Simulation summary

As dangling bond (backed by one As, one Ga and one In) with added F near the interface of Al2O3 on As-terminated In0.5Ga0.5As(001), in In0.5Ga0.5As, 1.3 Å from the lower As-terminated In0.5Ga0.5As(001)/Al2O3 interface (no. 2); r²SCAN (remark: one site in one model; shallow levels aren't counted; a lower structure may be missing; the passivant doesn't stay bonded at the defect; the defect moves or rebonds away from this site); most stable defect charge state with the Fermi energy at the valence-band maximum of In0.5Ga0.5As -1 e; stable charge state at the CBM of In0.5Ga0.5As -2 e